DFT results

RuCo3Ni3 in No. 160 by r²SCAN (remark: doubtful) => volume 11 Å3/atom
TiCoPt2Al2 in No. 6 by PBEsol+DMFT => largest paramagnetic-state d-shell local moment at long times 0.297 μ_B, largest equal-time local magnetic moment of any d shell 1.601 μ_B, quasiparticle mass renormalisation 1.282
Y3As2Bi(10-10) in No. 164, d_slab = 3.6 Å by r2SCAN+SOC (remark: doubtful: it includes the strain energy of another functional's geometry) => E_surf 1.4 J/m²
WCo2Pt(100) in No. 119, d_slab = 9.1 Å by GGA-PBEsol => E_surf 3.3 J/m²
TiMnRhGe in No. 216 by GGA-PBEsol => bulk modulus 228 GPa
B5P3AsSb in No. 160, Si_P defect (site 3 of 3), site fraction 1/12 by GGA-PBEsol => calculated maximum gap around the Fermi energy 0.396 eV, calculated energy of the lowest unoccupied state relative to the highest occupied state 0.000 eV
Ta2NbP, (010) film, about 14 Å thick (on the ordered crystal's own axes), with Zr for the outermost Nb by GGA-PBEsol => workfunction 3.9 eV
Sr2Ni2As2N in No. 12 by HSE => density of states within about 0.2 eV of the Fermi energy 0.411 states/eV per atom
HfTi3V2Si4Ge2 in No. 25 by PET-OMat-S (machine-learned potential) (remark: doubtful: the cell and its end members may not have kept one structure) => energy relative to the composition-weighted average of Ti2VSi2Ge and Hf2VSi2Ge in their Cmmm forms 8.663 meV per atom
TaNb2W2Si10 in Fmmm by r²SCAN => volume 14 Å3/atom
Fe3PtPd3Ni5 in No. 6, Ni_Pd^0 defect (next to 4 Fe, 3 Ni, 3 Pd and 2 Pt), 24 atoms/cell by MGGAC => density of states within about 0.4 eV of the Fermi energy 0.632 states/eV per atom, spin polarization near the Fermi level -57.03 %, net spin magnetic moment per cell 31.03 μ_B, max. atomic spin moment m_s 3.422 μ_B
Cs2LiPO4 in No. 36, Mg_Li defect, site fraction 1/4 by PET-OMat-S+D3(BJ) (machine-learned potential) => substitution energy 0.5 eV
Hf2ZrS4Se2 in Cm by rVV10 => calculated minimum vertical band gap 0.908 eV
CrSi2-type niobium digermanide by PET-MAD-S 1.6 (machine-learned potential) => C44 118.7 GPa, Voigt-Reuss-Hill Poisson ratio ν_VRH 0.172, polycrystalline longitudinal sound velocity 5.979 km s⁻¹, v_t (polycrystal) 3.763 km s⁻¹, Debye temperature from elastic constants 488.0 K
TaNb2VS10 in Pm by LDA (remark: doubtful: it includes the strain energy of another functional's geometry) => energy relative to the composition-weighted average of Nb3VS10 and Ta3VS10 in their Pm forms 0.316 meV per atom
WRh(110) in No. 123, d_slab = 7.7 Å by PBEsol+DMFT => largest paramagnetic-state d-shell local moment at long times 0.086 μ_B, largest equal-time local magnetic moment of any d shell 1.274 μ_B, quasiparticle mass renormalisation 1.057
RbCrSe2(11-20) in No. 164, d_slab = 5.7 Å by r²SCAN => mean NN distance 2.678 angstrom, geometric slab thickness excluding atomic radii 5.053 angstrom, separation of the closest pair of atoms 2.432 angstrom
Si5CGe4 in No. 8, In_Si defect (site 4 of 5), site fraction 1/20 by GGA-PBEsol => unit-cell edge length a 19.83 angstrom, unit cell dimension b 3.706 angstrom, lattice parameter c 5.359 angstrom, ⟨d_NN⟩ (dopant site, 4-fold coordination) 2.503 angstrom, per-atom volume change ΔV/V_0 1.238 %
Mg3SeTe2 in No. 9 by mTASK (remark: doubtful) => effective mass of electrons 0.38 m_0
Ba2Pt3PdGe4 in No. 115, V_Ge^0 defect (site 3 of 3), 30 atoms/cell by r²SCAN => density of states within about 0.4 eV of the Fermi energy 0.441 states/eV per atom
SrAu2SnS4 in No. 23 by r²SCAN => effective mass of electrons 0.42 m_0
PdPtSi2S6 in Cm by LDA => volume 19 Å3/atom
TiNb2(001) in No. 139, d_slab = 9.6 Å by HSEsol (remark: doubtful: it includes the strain energy of another functional's geometry) => E_surf 2.7 J/m²
Ca2SnTe3 in C2/m, Pb substituting for Sn, 1 in 5 by r²SCAN => unit-cell edge length a 7.831 angstrom, unit cell dimension b 13.64 angstrom, lattice parameter c 4.527 angstrom, ⟨d_NN⟩ (dopant site, 6-fold coordination) 3.249 angstrom, per-atom volume change ΔV/V_0 0.469 %
Ba3OS2 in No. 164, V_Ba^0 defect (next to 6 S), 24-site supercell, all Δμ = 0 relative to the elemental phases by GGA-PBEsol => ΔE_f 7.3 eV
angelellite (Fe4As2O11), Mn_Fe defect (site 2 of 2), site fraction 1/8 by TM (remark: not the ground state) => net spin magnetic moment per cell 35 μ_B, max. atomic spin moment m_s 4.051 μ_B
Li2HgSnTe4 in No. 121, Pb_Sn defect, site fraction 1/4 by DD-RSH-CAM => calculated maximum gap around the Fermi energy 0.943 eV, calculated energy of the lowest unoccupied state relative to the highest occupied state 0.943 eV
CrSnO2 in No. 194 by HSE => spin polarization near the Fermi level 3.52 %, max. atomic spin moment m_s 2.666 μ_B
In3GaSe4 in No. 6, isolated sheet, 2 layers thick by rev-vdW-DF2 (remark: doubtful) => electron affinity 5.0 eV
Y5HfP6(010) in No. 12, d_slab = 17.6 Å by TM => density of states within about 0.2 eV of the Fermi energy 0.191 states/eV per atom
anhydrous magnesium oxalate (MgC2O4) in No. 14, Li_Mg defect, site fraction 1/4 by SCAN+rVV10 => net spin magnetic moment per cell 0.999 μ_B, max. atomic spin moment m_s 0.123 μ_B
Hf2PdS6 in P-1 by PET-MAD-S 1.6 (machine-learned potential) => E_f -1.2 eV per atom